{"compound": "Ba₂GaNbO₆", "space_group": "Fm3̄m", "system": "under biaxial strain of +3% in the (111) plane", "method": "r²SCAN", "energy relative to the unstrained cell [meV/atom]": 25.38, "mean in-plane stress, positive in tension [GPa]": 9.853}
{"compound": "Hf₁₀PbSi", "space_group": "C2/m", "method": "GGA-PBEsol", "elastic Debye temperature [K]": 227.1}
{"compound": "Y2ZnGa3Al4", "space_group": "P-4m2", "method": "PET-OMAD-S (machine-learned potential)", "lowest optical phonon at the zone centre (negative if imaginary) [cm⁻¹]": -30.71}
{"compound": "InGaB₂As₃Sb", "space_group": "Cm", "method": "DFT-LDA", "density of states within about 0.4 eV of the Fermi level [states/eV per atom]": 0.092}